DFT results

| compound | symmetry | system | theory | result |
|---|---|---|---|---|
| PdAu₂Sn₄ | #166 | +1% uniaxial strain along [0001] | r2SCAN | density of states within about 0.2 eV of the Fermi level 0.399 states/eV per atom; energy relative to the unstrained cell 0.416 meV/atom; uniaxial stress, positive in tension 0.675 GPa |
| ordered TiTa₀.₅Nb₀.₅Ge | #115 | on the lattice of Sc2TaNbGe2 | revTPSS | density of states within about 0.2 eV of the Fermi level 0.683 states/eV per atom |
| LaPd₄Zn | #65 | -4.5% biaxial strain in the (100) plane, other dimensions held | HSE06 | density of states within about 0.2 eV of the Fermi level 0.255 states/eV per atom; energy relative to the unstrained cell 75.82 meV/atom; mean in-plane stress, positive in tension -16.77 GPa |
| Ba₃MgO | #221 | +1% biaxial strain in the (001) plane | optB88-vdW | density of states within about 0.2 eV of the Fermi level 0.986 states/eV per atom; energy relative to the unstrained cell 0.453 meV/atom; mean in-plane stress, positive in tension 0.261 GPa |
| BaRh₂Sn | #166 | +1.5% uniaxial strain along [0001], other dimensions held | LDA | density of states within about 0.2 eV of the Fermi level 0.735 states/eV per atom; mean Fermi velocity 4.163 10⁵ m/s |
| Nb2S | P4/nmm | +3% uniaxial strain along [110], other dimensions held | rVV10 | density of states within about 0.2 eV of the Fermi level 0.675 states/eV per atom; energy relative to the unstrained cell 12.47 meV/atom; uniaxial stress, positive in tension 7.298 GPa |
| WV₂C₃ | #38 | - | r2SCAN+rVV10 | density of states within about 0.2 eV of the Fermi level 0.478 states/eV per atom; spin polarisation near the Fermi level -27.60 %; largest spin moment on one atom 0.628 μB |
| Hf₂V₃Co | #166 | - | HSE06 | density of states within about 0.2 eV of the Fermi level 0.289 states/eV per atom; shear modulus (Hill average) 72.49 GPa; Young's modulus (Hill average) 192.0 GPa; elastic constant C11 263.2 GPa; elastic constant C12 120.9 GPa; elastic constant C13 151.7 GPa |
| nickel germanide | #129 | - | BLYP | density of states within about 0.2 eV of the Fermi level 0.393 states/eV per atom; mean Fermi velocity 5.185 10⁵ m/s |
| BAl₄PSb₄ | #160 | - | PBEsol | density of states within about 0.2 eV of the Fermi level 0.029 states/eV per atom |
| Ta₃VN₂ | #156 | - | r2SCAN | density of states within about 0.2 eV of the Fermi level 0.493 states/eV per atom; Drude plasma energy (mean over directions) 5.235 eV; Drude plasma energy (in the basal plane) 4.913 eV; Drude plasma energy (along c) 5.826 eV; resistivity times mean free path, ρλ (mean over directions) 10.69 10⁻¹⁶ Ω m²; resistivity times mean free path, ρλ (in the basal plane) 11.49 10⁻¹⁶ Ω m² |
| C₃Si₂ | #141 | - | r2SCAN | density of states within about 0.2 eV of the Fermi level 0.124 states/eV per atom |
| Ag4Al3 | Immm | +1% biaxial strain in the (001) plane | LDA | density of states within about 0.2 eV of the Fermi level 0.275 states/eV per atom |
| Zr₅Mo | #12 | +2.4% biaxial strain in the (001) plane | r2SCAN | density of states within about 0.2 eV of the Fermi level 1.281 states/eV per atom; energy relative to the unstrained cell 12.93 meV/atom; mean in-plane stress, positive in tension 3.727 GPa |
| ScZrSnN | P-6m2 | on the lattice of ScTiSnN | LDA | density of states within about 0.2 eV of the Fermi level 0.315 states/eV per atom |
| B₃GaP₄ | #156 | - | PBEsol | density of states within about 0.2 eV of the Fermi level 0.110 states/eV per atom; shear modulus (Hill average) 95.84 GPa; Young's modulus (Hill average) 231.7 GPa; elastic constant C11 244.8 GPa; elastic constant C12 82.18 GPa; elastic constant C13 42.14 GPa |